Boltzmann equation in PET-MAD, on a structure that the potential relaxed and DFT didn't gives NaBi2InO6 (R3) (temperature: 300) a direction-averaged lattice thermal conductivity at room temperature from the phonon BTE with a machine-learning interatomic potential of 2.37 W m-1 K-1, a MLIP-BTE lattice thermal conductivity κ_L in the best-conducting direction at room temperature of 2.59 W m-1 K-1, a lowest principal lattice thermal conductivity (LTC) at room temperature from a phonon BTE calculation with a machine learning potential (MLP) of 1.92 W m-1 K-1, a max-to-min anisotropy ratio of the phonon thermal conductivity at room temperature from BTE calculations with a machine-learned force field of 1.35, an average lattice thermal conductivity without isotope scattering at room temperature from the Boltzmann transport equation with a machine-learned interatomic potential of 2.37 W m-1 K-1 and an average phonon linewidth-to-frequency ratio at room temperature from the Boltzmann transport equation with a machine-learned interatomic potential of 3.7 %.

DFT (PBE) gives Pd2Sn (P63/mmc) (wavelength: 633, thickness: 10) a smallest eigenvalue of the plasma frequency tensor of 4.84 eV, an optical reflectance for 633 nm light of 51 %, a localised surface plasmon Q factor (−ε_1/ε_2) for 633 nm light of 0.23, a color coordinate L* of 76, a colour coordinate a* of -1 and a color coordinate b* of 5.

r2SCAN meta-GGA predicts that Co3Al2Si4 (P-3m1) has a flat-surface absorptance averaged over the solar spectrum of 37 %, a localised surface plasmon Q factor (−ε_1/ε_2) for 633 nm light of 0.66, an optical reflectance for 633 nm light of 60 %, a daylight transmittance at a film thickness of 10 nm of 44 %, a reflectance contrast between polarisations at 633 nm of 1 points and a second-largest principal plasma energy ħω_p as a fraction of the largest of 1.

r2SCAN meta-GGA gives AcCoO3 (Pm-3m) an enthalpy of formation of -2.52 eV per atom.